First-principles data

- a Si dangling bond (backed by three O) with added H near the interface of SiO2 on the polar faces of 4H-SiC, 4.6 Å into the amorphous SiO2 from interface 1, the Si face, (0001), of 4H-SiC against SiO2: HSE06 (remark: one site in one model; shallow levels aren't counted; a lower structure may be missing) energetically favoured defect charge q throughout the energy gap of 4H-SiC 0.00 e
- a free-standing (-101) film of 8 cation layers cut from monoclinic (P21/c) HfO2, with 3 HF taken up on each face per 35 Å² cell: r2SCAN+rVV10 (remark: not checked against measurements) Δd_1,2/d_bulk (cation layers counted from the surface, average of both surfaces) -0.5 %, Δd_2,3/d_bulk (cation layers counted from the surface, average of both surfaces) 0.9 %, Δd_3,4/d_bulk (cation layers counted from the surface, average of both surfaces) -0.2 %, Δd_4,5/d_bulk (cation layers counted from the surface, average of both surfaces) 0.0 %
- electron-induced heterolytic cleavage LuOF → LuF⁺ + O⁻ in the gas phase: PBE0-D3(BJ)//ωB97X-D3(BJ) (remark: not checked against measurements) thermodynamic energy threshold E_thr at 0 K 10.77 eV
- gas-phase reaction AlMeCl2(NHMe2) → AlMeCl2 + HNMe2: a collision-limit estimate on PBE0-D3(BJ) (remark: not checked against measurements) log10 k∞ (s⁻¹), upper bound, 200 °C 1.6, log10 k∞ (s⁻¹), upper bound, 300 °C 4.5, log10 k∞ (s⁻¹), upper bound, 400 °C 6.6